{"compound": "Sr₃ReH₇", "space_group": "P6₃/mmc", "method": "r2SCAN meta-GGA", "nearest neighbours (Re–H) [Å]": 1.80, "nearest neighbours (Sr–H) [Å]": 2.43}
{"compound": "Ti₅AgZn₄", "space_group": "P4/mmm", "method": "r2SCAN meta-GGA", "field gradient Vzz (Ag) [×10²¹ V/m²]": -6.10, "field gradient's asymmetry (Ag)": 0.00}
{"compound": "Y₄PdGe₈", "space_group": "Pmm2", "method": "r2SCAN meta-GGA", "electrons per atom (filled shells, Y 4d)": 2.1, "band centre from the Fermi level (filled shells, Y 4d) [eV]": -2.46, "electrons per atom (filled shells, Pd 4d)": 9.2, "band centre from the Fermi level (filled shells, Pd 4d) [eV]": -3.96, "electrons per atom (filled shells, Ge 4s)": 1.4, "band centre from the Fermi level (filled shells, Ge 4s) [eV]": -8.37}
{"compound": "CsLaTiS₄", "space_group": "P2₁/m", "method": "HSE06 hybrid DFT", "calculated band gap [eV]": 3.21}
{"compound": "BaMg2F7", "space_group": "Cmmm", "method": "HSE06 hybrid DFT", "sizes of the largest moments within atomic spheres (F) [μB]": 0.71}
{"compound": "K₂SmHoTe₄", "space_group": "P2/m", "method": "r2SCAN+rVV10", "electrons per atom (filled shells, K 3p)": 6.0, "band centre from the valence band top (filled shells, K 3p) [eV]": -13.78, "electrons per atom (filled shells, Sm 5d)": 1.9, "electrons per atom (filled shells, Ho 5d)": 1.8, "electrons per atom (filled shells, Te 5s)": 1.7, "band centre from the valence band top (filled shells, Te 5s) [eV]": -10.13}
{"compound": "Rb₅PTe", "space_group": "P4/mmm", "method": "r2SCAN+rVV10", "field gradient Vzz (P) [×10²¹ V/m²]": 1.82, "field gradient's asymmetry (P)": 0.00, "field gradient Vzz (Te) [×10²¹ V/m²]": -4.26, "field gradient's asymmetry (Te)": 0.00}
{"compound": "Ba₃NiSn₂O₉", "space_group": "P3̄m1", "method": "r2SCAN+U", "bulk over shear modulus": 1.38, "longitudinal sound speed [km/s]": 5.61, "transverse sound speed [km/s]": 3.40, "mean sound speed [km/s]": 3.76, "Debye temperature [K]": 470, "minimum lattice thermal conductivity [W/(m K)]": 1.2}
{"compound": "Sr₃Ge₂As₄", "space_group": "C2/c", "method": "r2SCAN+rVV10", "mean Bader basin volume (Sr) [Å³]": 20.3, "mean Bader basin volume (Ge) [Å³]": 19.1, "mean Bader basin volume (As) [Å³]": 37.2}
{"compound": "iron germanide (FeGe)", "space_group": "Pnma", "method": "r2SCAN meta-GGA", "permittivity at 633 nm (ε1)": 0.33, "permittivity at 633 nm (ε2)": 20}
{"compound": "K₂Sc₂P₂O", "space_group": "I4/mmm", "method": "r2SCAN shifted to the HSE06 gap", "refractive index at 589 nm (across c)": 2.74, "refractive index at 589 nm (along c)": 3.77}
{"compound": "Sc6Mg5Tl", "space_group": "Cmmm", "method": "r2SCAN meta-GGA", "resistivity times mean free path along worst axis [×10⁻¹⁶ Ω m²]": 26.1}
{"compound": "Ra₃TcO₆", "space_group": "C2/m", "method": "r2SCAN meta-GGA", "electrons per atom (filled shells, Tc 4d)": 4.4, "band centre from the valence band top (filled shells, Tc 4d) [eV]": -5.27, "electrons per atom (filled shells, O 2p)": 5.1, "band centre from the valence band top (filled shells, O 2p) [eV]": -3.18}
{"compound": "LaPd₂Zn₅", "space_group": "Immm", "method": "r2SCAN meta-GGA", "mean Bader charge (La) [e]": 1.56, "mean Bader charge (Pd) [e]": -0.96, "mean Bader charge (Zn) [e]": 0.07}
{"compound": "LaCu3Ti4O12", "space_group": "Im-3", "method": "r2SCAN+U", "magnetisation [T]": 0.11, "spin polarisation at Fermi level [%]": -100}
{"compound": "La₃RhGa₃Ge₂", "space_group": "P6̄2m", "method": "r2SCAN meta-GGA", "electrons per atom (filled shells, La 5d)": 2.2, "band centre from the Fermi level (filled shells, La 5d) [eV]": -2.51, "electrons per atom (filled shells, La 4f)": 0.2, "band centre from the Fermi level (filled shells, La 4f) [eV]": -1.83, "electrons per atom (filled shells, Rh 4d)": 8.2, "band centre from the Fermi level (filled shells, Rh 4d) [eV]": -2.64}
{"compound": "MgZnNiF₆", "space_group": "P3̄1c", "method": "r2SCAN+U", "Curie Weiss temperature [K]": -3.4}
{"compound": "WTe₃O₁₂", "space_group": "P1̄", "method": "r2SCAN meta-GGA", "electrons per atom (filled shells, O 2p)": 5.0, "band centre from the valence band top (filled shells, O 2p) [eV]": -2.34}
{"compound": "Pd₅Bi₂Se₂", "space_group": "C2/m", "method": "r2SCAN meta-GGA", "mean Bader basin volume (Pd) [Å³]": 18.7, "mean Bader basin volume (Bi) [Å³]": 27.9, "mean Bader basin volume (Se) [Å³]": 26.6}
{"compound": "ScPt2", "space_group": "I41/amd", "method": "r2SCAN meta-GGA", "states at Fermi level with spin-orbit coupling [per eV per atom]": 0.36, "cohesive energy with spin-orbit coupling [eV/atom]": 5.95}
{"compound": "La₅Pd₂Pt₅", "space_group": "C2/m", "method": "r2SCAN meta-GGA", "mean Bader basin volume (La) [Å³]": 21.3, "mean Bader basin volume (Pd) [Å³]": 21.4, "mean Bader basin volume (Pt) [Å³]": 27.5}
{"compound": "Y₂NiIrSi₄", "space_group": "Amm2", "method": "r2SCAN meta-GGA", "unscreened plasma energy of free electrons [eV]": 4.59, "least unscreened plasma energy over polarisations [eV]": 2.62, "lowest plasmon [eV]": 17.44, "sunlight absorbed by an opaque piece [%]": 43, "daylight through a 10 nm film [%]": 29, "width of hyperbolic range [eV]": 0.00}
{"compound": "CsAgB2Br8", "space_group": "P-3", "method": "r2SCAN+rVV10 shifted to the HSE06 gap", "refractive index at 589 nm (across c)": 1.93, "refractive index at 589 nm (along c)": 1.92}
{"compound": "Hf₂ZrCo₂Pd₂As₄", "space_group": "Pm", "method": "r2SCAN meta-GGA", "states at the Fermi level [per eV per atom]": 0.33}
{"compound": "Ti₄CoN₂", "space_group": "Cmcm", "method": "r2SCAN meta-GGA", "electrons per atom (filled shells, Ti 3d)": 2.7, "band centre from the Fermi level (filled shells, Ti 3d) [eV]": -2.49, "electrons per atom (filled shells, Co 3d)": 7.8, "band centre from the Fermi level (filled shells, Co 3d) [eV]": -2.30, "electrons per atom (filled shells, N 2p)": 4.2, "band centre from the Fermi level (filled shells, N 2p) [eV]": -5.21}
{"compound": "LaY₂Ni", "space_group": "Pnma", "method": "r2SCAN meta-GGA", "site moments (La) [μB]": 0.07, "site moments (Y) [μB]": 0.09, "site moments (Ni) [μB]": 0.06}
{"compound": "alpha-pentatantalum trisilicide", "space_group": "I4/mcm", "method": "r2SCAN meta-GGA", "formation energy [eV per atom]": -0.62, "experiment": "formation enthalpy = -334.9 kJ/mol, or -0.4339 eV/atom"}
{"compound": "NiNTe", "space_group": "P2₁/c", "method": "r2SCAN+rVV10", "elastic constant (C44) [GPa]": 25.7, "elastic constant (C55) [GPa]": 9.4, "elastic constant (C66) [GPa]": 5.3, "elastic constant (C15) [GPa]": -4.3, "elastic constant (C25) [GPa]": -4.6, "elastic constant (C35) [GPa]": 0.6}
{"compound": "K₃CdNp₂O₉", "space_group": "P3m1", "method": "r2SCAN+U", "magnetic moment [μB per atom]": 0.00}
{"compound": "La4RhPd3", "space_group": "Pmm2", "method": "r2SCAN meta-GGA", "mean interband ε2 from 800 to 2500 nm": 20}
{"compound": "K₂YNpS₄", "space_group": "P2/m", "method": "HSE06 hybrid DFT", "calculated band gap [eV]": 1.50}
{"compound": "SbXe₂F₉", "space_group": "Cc", "method": "HSE06 hybrid DFT", "calculated band gap [eV]": 3.94}